DFT results

| Formula | Method | Remark | Calculated forbidden gap width of the dielectric [eV] |
|---|---|---|---|
| amorphous Ga0.6Ti0.4O1.7 on a gallium nitride substrate | dielectric-dependent PBE0 | a learned potential made the glass | 5.565 |
| amorphous Lu0.6Y0.4O1.29N0.14 on a 4H-SiC substrate | dielectric-dependent PBE0 | a learned potential made the glass | 4.445 |
| amorphous B0.6Tm0.4O1.5 on 4H-SiC | dielectric-dependent PBE0 | a learned potential made the glass; 4f levels left out | 7.629 |
| amorphous Ga0.9Ta0.1O1.6 on a 4H-SiC substrate | dielectric-dependent PBE0 | a learned potential made the glass | 4.999 |